an isolated pair of neutral F and Os atoms, lowest electronic state found, classical scattering by the repulsive part of the potential, by centre-of-mass energy / scalar-relativistic LDA (remark: not checked against measurements) / MTCS at 100 eV: 2.90 Å² / MTCS at 300 eV: 1.83 Å² / MTCS at 1000 eV: 0.986 Å² / MTCS at 3000 eV: 0.489 Å²
B + Te system (two neutral atoms in free space), lowest electronic state found, classical scattering by the repulsive part of the potential, by centre-of-mass energy / scalar-relativistic ωB97M-V (remark: not checked against measurements) / MTCS at 100 eV: 2.81 Å² / MTCS at 300 eV: 1.54 Å² / MTCS at 1000 eV: 0.709 Å² / MTCS at 3000 eV: 0.298 Å²
an isolated pair of neutral Ne and Na atoms, lowest electronic state found, classical scattering by the repulsive part of the potential, by centre-of-mass energy / scalar-relativistic PBE0 (remark: not checked against measurements) / MTCS at 100 eV: 2.25 Å² / MTCS at 300 eV: 1.05 Å² / MTCS at 1000 eV: 0.437 Å² / MTCS at 3000 eV: 0.172 Å²
N + Re system (two neutral atoms in free space), lowest electronic state found, classical scattering by the repulsive part of the potential, by centre-of-mass energy / scalar-relativistic PBE0 (remark: not checked against measurements) / MTCS at 100 eV: 2.63 Å² / MTCS at 300 eV: 1.66 Å² / MTCS at 1000 eV: 0.862 Å² / MTCS at 3000 eV: 0.413 Å²